Simulation summary

Calculations on tetragonal CsRb₂TeF [No. 123] with LDA yield a reciprocal of the direction-averaged inverse hole effective mass of 0.532 m₀.

Calculations on orthorhombic TiMoZnAl [No. 47] (constrained to the TiMoAuAl lattice) with r²SCAN yield an average nearest-neighbor distance of 2.673 Å and an average nearest-neighbor distance at the 12-coordinate Zn site of 2.830 Å.

Calculations on cubic gallium nitride with DD-PBE0 yield a calculated band gap of 3.01 eV. When it is measured, the band gap is 3.28 eV (zinc blende, direct).

Calculations on triclinic GaPOS₃ [No. 1] with r2SCAN+D3(BJ) yield a mean high-frequency relative permittivity of 4.416 and an isotropically averaged refractive index n(λ → ∞) of 2.101.

With HSE06, we obtain for CdAs2 [I4122] (-1.6% uniaxial strain along [001]) a calculated E_g^dir of 1.567 eV, a strain energy per atom of 1.341 meV per atom and a uniaxial stress (tension positive) of -1.071 GPa.

Calculations on rhombohedral CrWF₆ [No. 148] with r²SCAN yield a total magnetic moment per atom of 0.00 Bohr magnetons per atom.

Calculations on cubic PtPd₃ [No. 221] (constrained to the PtNi₃ lattice) with HSE06 yield a minimum optical phonon frequency ω_min at the Γ point (imaginary modes negative) of 187.1 1/cm.

With HSE06, we obtain for CaYAgSSe2 [Cmcm] a calculated band gap of 2.27 eV.

Calculations on tetragonal Sc₃ZnAl₂ [No. 123] (ε_biax = +1.5% in the (110) plane) with r²SCAN yield a calculated band gap of 0.00 eV.

With HISS+SOC, we obtain for trigonal WTaN₂ [No. 156] a cell volume per atom of 12.2 Å³/atom.

With DD-r2SCANH, we obtain for rhombohedral ordered Cs₀.₅K₀.₅H [No. 160] (constrained to the RbKH₂ lattice) a calculated E_g^dir of 5.204 eV.

With r2SCAN+D3(BJ), we obtain for orthorhombic I₃F [No. 36] a formation enthalpy of -0.69 eV atom⁻¹.

With MGGAC, we obtain for trigonal YScCu₂Ga₂ [No. 164] a N(E) within ~0.2 eV of E_F of 0.383 states/eV per atom.

Calculations on tetragonal rubidium tetrabromozincate [No. 139] with PET-MAD-S 1.6 (machine-learned potential) (remark: without LO-TO splitting) yield a highest phonon wavenumber at q = 0 (without LO–TO splitting) of 157 1/cm.

Calculations on tetragonal LiIr₂Ge₂ [No. 139] with MS-PBEl (remark: doubtful: it includes the strain energy of another functional's geometry) yield a formation enthalpy of -0.34 eV atom⁻¹.

Calculations on cuprite cuprous oxide (ε_biax = +1.5% in the (111) plane) with SCAN+rVV10 yield a strain energy per atom of 1.031 meV per atom and an average in-plane stress (σ_xx + σ_yy)/2 (tensile > 0) of 0.518 GPa.